Q: What does PBEsol give for an ordered substitutional alloy with Li occupying 1/16 of the Mo sites in molybdenum (Im-3m, #229) (neutral Mo$_{15}$Li supercell, space group Pm-3m)?
A: The mean lattice constant a (of the host's cell) is 3.118 Å.